Crystal, Space group, Case, Method, Result
Rh₂GeSi, Pmn2₁, "(100) slab, film 4.8 angstroms in thickness", GGA-PBE, DOS within ~0.2 eV of E_F 0.783 states/eV per atom
TiMo₃N₄, P6̄m2, -, PW91, DOS within ~0.4 eV of E_F 0.450 states/eV per atom